{"compound": "Zr2Ta3NbN2", "space_group": "P4mm", "method": "r²SCAN", "volume [Å³ per atom]": 15}